DFT results

| formula | symmetry | case | method | remark | result |
|---|---|---|---|---|---|
| monoclinic GeSiO₄ | Pc | (010) face, 14.2 Å thin film | DFT-PBEsol | - | computed band gap Eg 2.92 eV |
| trigonal Cu₂Ni | P3̄m1 | (0001) face, 18.4 Å thin film | MS-B86bl | - | work function φ 4.77 eV |
| monoclinic TiZrSe₄ | P2/m | point defect Na_Ti, 12.5% Na-doped | DFT-HSE06 | - | density of states within about 0.4 eV of the Fermi energy 0.221 states/eV per atom |
| tetragonal Cu₄Pd₄Mn | I4/mmm | - | DFT-r2SCAN | - | net spin moment 0.50 Bohr magnetons per atom |
| GaRhSe₃ | - | two-dimensional crystal | vdW-DF2 | - | electron affinity χ 4.76 eV |
| orthorhombic BPSe₄ | P222 | - | rVV10 | doubtful: it relaxed to a cell whose proportions differ from the given one's by over 8% | computed largest energy gap near the Fermi level 0.850 eV; computed energy gap between occupied and unoccupied states 0.850 eV |
| cubic hafnium pyrovanadate | Pa3̄ | point defect Sb_Hf, 1 out of 4 | r²SCAN+rVV10 | - | net μ_spin per cell 0.925 μB; highest spin magnetic moment among all atomic sites 0.107 μB |
| orthorhombic V₂CaO₅ | Pmmn | - | SOGGA11 | - | highest spin magnetic moment among all atomic sites 0.901 μB |
| Ga3AlN2P2 | P3m1 | O substituting for N (next to 1 Al and 3 Ga), 1 in 8 | SCAN | doubtful: it includes the strain energy of another functional's geometry | substitution energy E_sub -1.74 eV |
| tetragonal Pd₄YP₂ | P4₂/mnm | point defect Yᵢ (q = 0), 28-atom supercell | MS1 | - | density of states within about 0.4 eV of the Fermi energy 0.390 states/eV per atom |
| Ba2CaWO6 | C2/m | (010) surface, 5.9 Å film | DFT-HSE06 | - | electron affinity χ 2.00 eV |
| Ta2W2Mo | R-3m | (11-20) surface, 9.0 Å film | MACE-MPA-0 (machine-learned potential) | - | surface energy per unit area 2.90 J m-2 |
| tetragonal GaIn₃P₂As₂ | P4̄m2 | point defect Ga_As (q = 0) (site 3 of 3), 32-atom cell, chemical potentials of the pure elements | DFT (LDA) | doubtful: it includes the strain energy of another functional's geometry | formation energy E_f 1.67 eV |
| orthorhombic Pb₆Pd₂SrBa | Amm2 | - | DFT (LDA) | doubtful: it includes the strain energy of another functional's geometry | enthalpy of formation -0.45 eV atom⁻¹ |
| triclinic CuCa₄ | P1̄ | point defect Va_Ca (q = 0) (7-fold site), Cu-rich limit, 30-atom supercell | vdW-DF-cx | doubtful: it includes the strain energy of another functional's geometry | formation energy E_f 1.78 eV |
| orthorhombic K₂SiF₂Br₂Cl₂ | Fmmm | - | PET-MAD-S 1.6 (machine-learned potential) | - | V/N 24.5 Å³ per atom |
| tetragonal RhPdSrGe₂ | P4/nmm | point defect Ge_Rh (q = 0), 30-atom supercell | DFT-HSE06 | - | density of states within about 0.4 eV of the Fermi energy 0.354 states/eV per atom |
| Nb4V2C3 | - | (10-10) film, about 9 Å thick ({11-20} on the underlying hexagonal axes), with Hf for the outermost Nb | DFT-HSE06 | - | work function φ 3.06 eV |
| ThCd2 | P6/mmm | (10-11) surface, 13.3 Å film | DFT-HSE06 | - | computed band gap Eg 0.00 eV |
| orthorhombic Ga₃Pt₄YLa₂ | C222 | point defect Ga_Pt (q = 0) (site 3 of 3), 30-atom cell, chemical potentials of the pure elements | PET-OMAD-S (machine-learned potential) | doubtful | formation energy E_f 1.21 eV |
| tetragonal Al₄RhGe | I4₁/amd | - | MACE-MPA-0 (machine-learned potential) | - | V/N 17.8 Å³ per atom |
| cubic PtMoVTi | F4̄3m | - | DFT-r2SCAN | - | V/N 14.8 Å³ per atom |
| Y3CuAl3Si2 | P31m | Ga substituting for Al, 1 in 9 | DFT-HSE06 | - | density of states within about 0.4 eV of the Fermi energy 0.324 states/eV per atom |
| rhombohedral ZnRh₂Ba | R3̄m | (112̄0) face, 11.1 Å thin film | DFT-HSE06 | - | work function φ 3.18 eV |